Crystal & Space group & System & Functional & Remark & Highest zone-center phonon frequency [cm⁻¹] \\
\hline
tetragonal Hf₄Ta₄Se₃S & I4mm, no. 107 & - & rVV10 & without LO-TO splitting & 286 \\
tetragonal Ga₂At₃ & I4₁/amd, no. 141 & - & DFT-r2SCAN & without LO-TO splitting & 106 \\
cubic V₃Al & Pm3̄n, no. 223 & under uniaxial strain of -0.75% in the [110] direction & DFT-PBEsol & doubtful: the cells may differ in a second way, such as a distortion that only some of them made, so their differences needn't come from the stated change; without LO-TO splitting & 370 \\
tetragonal Sr₂NbO₄ & I4/mmm, no. 139 & under uniaxial strain of +2% in the [110] direction & DFT-HSE06 & without LO-TO splitting & 601 \\
rhombohedral SnGe₄SSe₄ & R3m, no. 160 & -3% strain along the [0001] axis, no transverse cell relaxation & DFT-PBEsol & doubtful: it relaxed to a cell whose proportions differ from the given one's by over 8%; without LO-TO splitting & 232 \\
tetragonal Ag₃Pt₄Zn & I4/mmm, no. 139 & - & DFT-PBEsol & without LO-TO splitting & 209 \\
Sr2Ge & Fm-3m & - & DFT-r2SCAN & without LO-TO splitting & 124 \\
tetragonal CdPbSe₂ & P4/mmm, no. 123 & - & SevenNet-0 (machine-learned potential) & without LO-TO splitting & 103 \\